Al2Te2Se (space group Imm2) / hybrid DFT (HSE06) / theoretical minimum direct band gap: 2.79 eV / theoretical Eg (with SOC): 2.70 eV
silicon oxide phosphate (Si5O(PO4)6) (space group R-3) / hybrid DFT (HSE06) / theoretical minimum direct band gap: 7.89 eV
SrW2O6 (space group C2/m) / hybrid DFT (HSE06) / theoretical minimum direct band gap: 2.61 eV
CuMg2InSe4 (space group I-42m) / hybrid DFT (HSE06) / theoretical minimum direct band gap: 1.90 eV
K2NaAlO3 (space group C2/m) / hybrid DFT (HSE06) / theoretical minimum direct band gap: 4.73 eV
Al17O21N3 (space group P1) / hybrid DFT (HSE06) / theoretical minimum direct band gap: 5.89 eV
Ag3SbSe2S2 (space group C2) / r2SCAN+rVV10 / theoretical minimum direct band gap: 0.54 eV
KLi2Sb (space group Fm-3m) / hybrid DFT (HSE06) / theoretical minimum direct band gap: 2.38 eV